WC predicts that tetragonal Na₃TaSe₄ (I4̄2m, No. 121) (remark: doubtful: it includes the strain energy of another functional's geometry) has a ΔE_f of -0.90 eV/atom.
DFT (LDA) predicts that monoclinic In₄AlN₂As₃ (Cm, No. 8) has a ΔE_f of -0.17 eV/atom.
DFT-PBEsol predicts that rhombohedral CoSc₂O (R3̄m, No. 166) has a ΔE_f of -1.53 eV/atom.
r2SCAN+rVV10 gives orthorhombic PbMgSn₂Se₄ (Cmmm, No. 65) (remark: doubtful: it includes the strain energy of another functional's geometry) a ΔE_f of -0.72 eV/atom.
DFT-PBEsol gives Ca2CdAuZn4 (Pm) (remark: doubtful: it relaxed to a cell whose proportions differ from the given one's by over 8%) a ΔE_f of -0.33 eV/atom.
r2SCAN+D3(BJ) gives orthorhombic C₁₀H₆As₄Te₄ (Fmmm, No. 69) a ΔE_f of 0.43 eV/atom.
rev-vdW-DF2 gives rhombohedral Cu₂MoCl₆ (R3, No. 146) a ΔE_f of -0.81 eV/atom.
PET-OMat-S (machine-learned potential) predicts that monoclinic NiAg₂Sn₄ (C2/m, No. 12) has a ΔE_f of -0.07 eV/atom.
DFT (LDA) predicts that SrAg2C2O6 (P-3) (remark: doubtful: it includes the strain energy of another functional's geometry) has a ΔE_f of -1.56 eV/atom.
DFT-PBEsol gives In2Ga5PSb6 (R3m) a ΔE_f of -0.08 eV/atom.
DFT (LDA) gives orthorhombic Mn₂Pt₃Au₃ (Pmmm, No. 47) (remark: doubtful: it includes the strain energy of another functional's geometry) a ΔE_f of -0.06 eV/atom.
SCAN+rVV10 gives tetragonal Sr₂Sc₂O₅ (P4/mmm, No. 123) a ΔE_f of -3.52 eV/atom.
SevenNet-l3i5 (machine-learned potential) gives TaPb2 (Fddd) a ΔE_f of 0.32 eV/atom.
SCAN+rVV10 predicts that tetragonal InGa₄PSb₄ (I4̄, No. 82) has a ΔE_f of -0.16 eV/atom.
DFT-PBEsol predicts that Hf3ScBi2 (P-4m2) has a ΔE_f of -0.15 eV/atom.
DFT-PBEsol gives monoclinic LuY₅Bi₆ (C2/m, No. 12) a ΔE_f of -0.93 eV/atom.
DFT-PBEsol predicts that monoclinic Co₂CuPtTi₂Si₆ (Pm, No. 6) (remark: doubtful: the cell's symmetry or starting geometry may have kept it from a lower structure) has a ΔE_f of -0.33 eV/atom.
Experimentally, Al3Ni2 (P-3m1) has a formation enthalpy of -67.5 kcal/mol (298 K). PET-OMat-S (machine-learned potential) gives delta-Al₃Ni₂ a ΔE_f of -0.61 eV/atom.
DFT-r2SCAN gives monoclinic Au₅Ge (C2/m, No. 12) (remark: doubtful: it includes the strain energy of another functional's geometry) a ΔE_f of 0.09 eV/atom.
MACE-MPA-0 (machine-learned potential) predicts that monoclinic CdZnSiO₄ (P2/m, No. 10) has a ΔE_f of -1.88 eV/atom.
PET-OMAD-S (machine-learned potential) predicts that Hf3Zr2WN6 (P3m1) has a ΔE_f of -1.61 eV/atom.
SOGGA predicts that Ba4Zn6TlGaSn8 (I-42m) (remark: doubtful: it includes the strain energy of another functional's geometry) has a ΔE_f of -0.43 eV/atom.
RPA@r2SCAN predicts that Sr2PdAg (P4/mmm) has a ΔE_f of -0.39 eV/atom.
Experimentally, V2O4 (P21/c) has a formation enthalpy of -342 kcal/mol (298 K). DFT (LDA) predicts that cubic vanadium(IV) oxide (Pa3̄, No. 205) (remark: doubtful: it includes the strain energy of another functional's geometry) has a ΔE_f of -2.72 eV/atom.
DFT-r2SCAN predicts that trigonal LaMg₂Si₂ (P3̄m1, No. 164) has a ΔE_f of -0.38 eV/atom.
AM05 predicts that rhombohedral Ti₃NiTe₆ (R3̄, No. 148) (remark: doubtful: it includes the strain energy of another functional's geometry) has a ΔE_f of -0.61 eV/atom.
MACE-MPA-0 (machine-learned potential) predicts that rhombohedral CaZnAsH (R3̄m, No. 166) has a ΔE_f of -0.70 eV/atom.
MACE-MPA-0 (machine-learned potential) gives hexagonal IrGa₂Al₆ (P6̄2m, No. 189) a ΔE_f of -0.27 eV/atom.
BLYP predicts that K2NiF4-type Sr₂HfO₄ has a ΔE_f of -3.46 eV/atom.
SCAN gives hexagonal HfPtGe (P6̄2m, No. 189) a ΔE_f of -1.05 eV/atom.
SevenNet-l3i5 (machine-learned potential) gives TaW3Co8 (P-4m2) a ΔE_f of -0.17 eV/atom.
DFT-r2SCAN gives BaMoSe4 (I41/a) a ΔE_f of -1.00 eV/atom.